Calculated properties

In$_2$Al$_5$P$_6$As [R3m] (biaxially strained by +0.75% in the (11$\bar{2}$0) plane) was studied in r2SCAN, where its V/N equals 22.5 Å³ per atom.